{"compound": "α-cristobalite SiO2(101) with 4.9 Q³ silanols/nm²", "system": "N atom (in a molecule with no bond to the surface; bonded to H, C and Si; accepting an H bond from O, donating an H bond to O; one of 2 alike) of intact adsorbed SiH2(NHtBu)2, areal coverage of 0.61 per square nanometer", "method": "HSE06 ΔSCF on r2SCAN+rVV10 geometries", "remark": "not checked against measurements", "core-level N 1s binding-energy shift (relative to N bonded to H, C and Si in gaseous SiH2(NHtBu)2) [eV]": 0.64}